First-principles data

CdRuSrBaO6 (Cm); HSE06 hybrid DFT; magnetic moment 0.20 μB per atom
AlZn2LiO4 (I-42m); LC-ωPBE; volume 10.9 Å³ per atom
LiTiCu4 (F-43m), on the lattice of LiZrCu4; PET-OMAD-S (machine-learned potential) (remark: without LO-TO splitting); highest zone-center phonon 333 cm⁻¹
AlBAs2 (P-4m2), +0.8% uniaxial strain along [001]; MS2; energy relative to the unstrained cell 0.596 meV/atom; uniaxial stress, positive in tension 1.337 GPa